{"compound": "2D heterostructure PtSTe/PtTe2", "method": "r²SCAN+rVV10 with HSE06 band edges", "conduction band offset (top layer relative to the bottom layer) [eV]": 0.077}